{"compound": "wurtzite GaN", "system": "Mg dopant on a Ga site next to an O dopant on a N site, lowest-energy structure taken separately for each charge", "method": "DD-r2SCAN", "remark": "not checked against measurements", "lowest principal value of the force dipole tensor at defect charge q = 0 (positive when it dilates the crystal) [eV]": 2.0, "P2 (q = 0), elastic dipole tensor eigenvalue with P1 ≤ P2 ≤ P3 (positive for expansion) [eV]": 3.4, "highest principal component of the elastic dipole tensor, P_max (charge state 0, positive for expansion of the host) [eV]": 3.7}
{"compound": "thermal ALD of Ir on Ir(111) from IrCl(CO)3, then B2H6", "system": "doses: 10 Pa for 2 s then 100 Pa for 10 s, with 5 s purges", "method": "a mean-field microkinetic model on rev-vdW-DF2 (worse than guessing on published processes)", "remark": "this model missed its lab check; the model has no sink for the precursor's carbon, so any that stays limits growth; saturation is unsure, as dense layers rebuild the surface; self-limited growth", "net Ir gain per ALD cycle at a substrate temperature of 100 °C [atoms/nm²]": 1.2}
{"compound": "polar o-phase (Pca21) Hf0.5Zr0.5O2 (001) film with 6 layers of metal ions and vacuum on both sides", "system": "polarization along the c axis, alternating Hf/Zr layers, per 26 Å² surface cell: 4 adsorbed H2O per side, 1 H⁺ moved from the positive to the negative side", "method": "r2SCAN+rVV10", "remark": "not checked against measurements", "mean Bader charge of the cations in cation layer 1 from the face the polarization points toward [e]": 2.67, "mean Bader charge of the cations in cation layer 2 from the face the polarization points toward [e]": 2.67, "mean Bader charge of the cations in cation layer 3 from the face the polarization points toward [e]": 2.67, "mean Bader charge of the cations in cation layer 4 from the face the polarization points toward [e]": 2.67, "mean Bader charge of the cations in cation layer 5 from the face the polarization points toward [e]": 2.67, "mean Bader charge of the cations in cation layer 6 from the face the polarization points toward [e]": 2.68}
{"compound": "In2O3 with an amorphous structure", "system": "O atom (of a hydroxyl; neighbours In at 2.20 Å (which has 4 O), In at 2.50 Å (6 O), In at 2.52 Å (6 O); H at 0.993 Å; 0.99 Å from the defect) at interstitial H (charge -1; as a hydroxyl; nearest metals In at 2.3 Å, In at 2.6 Å, In at 2.7 Å, In at 2.8 Å and In at 3.0 Å)", "method": "LAK ΔSCF on r2SCAN geometries", "remark": "a learned potential made the glass; it may ionize in a larger cell; metals trap two of the electrons, and in HSE06 such forms are almost never as stable as charge +1; includes a lasting rearrangement of the glass; without the cell's charged background, about 0.2 eV higher per unit of positive charge", "ΔEB(O 1s) with respect to the pristine-film O average [eV]": 1.05}